compound; space group; functional; result; measured
CuPt2Lu2; P4/mbm; r²SCAN; E_f -0.96 eV atom⁻¹; -
Ba3Sb2O3; R-3; r²SCAN; "density 4.57 g/cc; ΔE vs. competing phases 257 meV per atom; cohesive energy of the solid 4.33 eV atom⁻¹"; -
Ru4FeSi5; R-3m; r²SCAN; E_f -0.54 eV atom⁻¹; -
PdKGe; C2/m; r²SCAN+rVV10; E_f -0.37 eV atom⁻¹; -
NbAg3S4; P-43m; r²SCAN; V/N 23.5 Å^3/atom; -
ZrDySb; I4/mmm; r²SCAN+rVV10; V/N 25.0 Å^3/atom; -
Ra2ScGaO5; Cmcm; r²SCAN; magnetic moment per atom 0.00 μB/atom; -
Ir2LaAs2; P4/nmm; r²SCAN; V/N 18.7 Å^3/atom; -
rutile (titania); -; r²SCAN; computed smallest direct band-gap energy Eg,dir 2.22 eV; smallest direct gap 3.2 eV (rutile)
NiCeSi; P6_3/mmc; r²SCAN; "density 6.75 g/cc; ΔE vs. competing phases 6 meV per atom; cohesive energy of the solid 5.17 eV atom⁻¹; DOS at EF 0.22 per eV per atom"; -
Ir3Au/Ru/Rh(111) at +1% strain; -; RPBE with the computational hydrogen electrode; ORR overpotential η_ORR 0.944 V; -
NiZr3; Cmcm; r²SCAN; magnetic moment per atom 0.00 μB/atom; -